DFT results

| compound | system | functional | remark | result |
|---|---|---|---|---|
| amorphous SiO₂ surface with an OH density of 4.1 nm⁻² | reaction O-H* + SiMe3(NEt2) → O-SiMe3* + HNEt2 (first ligand exchange), 1.45 nm² cell | HSE06-D3(BJ)//r2SCAN+rVV10 | r2SCAN+rVV10 missed its lab check on barriers; a higher saddle may lie on the way; one patch of a glass that a learned potential made; the reference surface relaxed to a lower form; the saddle covers only a later part of the step | energy barrier measured from the start of the path 0.64 eV; ΔETS with reactants at infinite separation as reference -0.68 eV; Ea,rev (from adsorbed products) 0.99 eV; overall kinetic barrier for reaction and desorption (largest cumulative climb between any state and a later one) 0.64 eV |
| bare Si(100) showing the p(2×2) buckled-dimer structure | reaction Hf(NEtMe)4 → Hf(NEtMe)3* + NEtMe* (dissociative adsorption), 1.18 nm² cell | RPBE//r2SCAN+rVV10 | r2SCAN+rVV10 missed its lab check on barriers; a higher saddle may lie on the way; a lower path may exist; crowded by its periodic images; the saddle may be that of another motion | energy barrier measured from the adsorbed state 1.60 eV; ΔETS with reactants at infinite separation as reference 0.55 eV |